DFT results

Calculations on the (110) surface of RhZnSb [F-43m] (8.6 Å film) with MVS yield a work function of 4.64 eV.
Calculations on cubic Zn2AgLa (110) [No. 225] (7.2 Å thick film) with HSE yield a work function of 3.29 eV.
Calculations on a 2D form of OsO2Cl2 with GGA-PBEsol yield a work function of 6.93 eV.
With BEEF-vdW, we obtain for tetragonal NbVO4 (001) [No. 88] (12.6 Å thick film) a work function of 4.96 eV.